According to DFT (PBEsol), TaVN2 (P-6m2) (P-6m2 order with 100% unlike pairs) has an atomic volume of 11.2 Å3/atom.